Computed values

Q: What does r2SCAN+rVV10 give for rubidium calcium copper chloride (Rb2CaCuCl5) (Cmc21, No. 36)?
A: The electron mass (along a) is 0.34 m_e, the electron mass (along c) is 0.48 m_e and the electron mass (along b) is 0.59 m_e.

Task: estimate the r2SCAN+rVV10 result for KAu2SbS4 (I222).
Answer: electron mass (along a) 0.91 m_e, electron mass (along b) 1.1 m_e and electron mass (along c) 1.4 m_e

Q: What does r2SCAN meta-GGA give for SrTaO2N (Cc, No. 9)?
A: The electron mass (along b) is 0.57 m_e, the electron mass (along c) is 0.58 m_e and the electron mass (along a) is 2.0 m_e.

Q: What does r2SCAN meta-GGA give for NaGaSi2O6 (C2/c, No. 15)?
A: The electron mass (at 9° from a) is 0.41 m_e, the electron mass (along b) is 0.44 m_e and the electron mass (at 9° from the normal to the ab plane) is 0.47 m_e.

Task: estimate the r2SCAN+rVV10 result for magnesium indium selenide (Mg2In2Se5) (P-3m1, No. 164).
Answer: electron mass (in the ab plane) 0.15 m_e and electron mass (along c) 0.17 m_e

Q: What does r2SCAN+rVV10 give for thallium silver tin telluride (Tl2Ag2SnTe4) (Fmm2, No. 42)?
A: The electron mass (along c) is 0.21 m_e, the electron mass (along a) is 0.24 m_e and the electron mass (along b) is 0.29 m_e.

Q: What does r2SCAN meta-GGA give for LuSc3(BO3)4 (P-1, No. 2)?
A: The electron mass (at 17° from [110]) is 1.7 m_e, the electron mass (at 16° from [1−11]) is 2.0 m_e and the electron mass (at 17° from [1−1−1]) is 2.1 m_e.

Q: What does r2SCAN meta-GGA give for lithium calcium tantalum oxide (Li2CaTa2O7) (I4/mmm, No. 139)?
A: The electron mass (in the ab plane) is 0.31 m_e.

Task: estimate the r2SCAN+U+rVV10 result for manganese fluoride (MnF4) (P42/mnm, No. 136).
Answer: electron mass (along c) 0.45 m_e

Task: estimate the r2SCAN meta-GGA result for gold iridium sulfide (AuIrS4) (P2/m, No. 10).
Answer: electron mass (along b) 0.33 m_e, electron mass (at 12° from [10−1]) 0.47 m_e and electron mass (at 12° from [101]) 2.3 m_e

Q: What does r2SCAN+U+rVV10 give for NiSnF4 (C2)?
A: The electron mass (along b) is 0.80 m_e, the electron mass (at 4° from c) is 1.4 m_e and the electron mass (at 4° from the normal to the bc plane) is 5.4 m_e.

Q: What does r2SCAN meta-GGA give for PrC6N9 (Cmcm, No. 63)?
A: The electron mass (along c) is 1.0 m_e, the electron mass (along b) is 1.2 m_e and the electron mass (along a) is 3.3 m_e.

Q: What does r2SCAN meta-GGA give for Ag2TeO5 (Cc, No. 9)?
A: The electron mass (at 10° from the normal to the bc plane) is 1.5 m_e, the electron mass (along b) is 3.3 m_e and the electron mass (at 10° from c) is 16 m_e.

Task: estimate the r2SCAN meta-GGA result for Ca2N2Se (P-1).
Answer: electron mass (at 10° from the normal to the bc plane) 0.56 m_e, electron mass (at 9° from c) 1.2 m_e and electron mass (at 9° from b) 1.9 m_e

Q: What does r2SCAN+rVV10 give for Fr2VSeS2 (C2/m)?
A: The electron mass (at 8° from the normal to the ab plane) is 3.5 m_e, the electron mass (at 8° from a) is 7.0 m_e and the electron mass (along b) is 14 m_e.

Q: What does r2SCAN meta-GGA give for ruthenium arsenide (RuAs4) (P-1, No. 2)?
A: The electron mass (at 18° from the normal to the bc plane) is 0.34 m_e, the electron mass (at 12° from [11−1]) is 0.53 m_e and the electron mass (at 19° from [1−1−1]) is 0.76 m_e.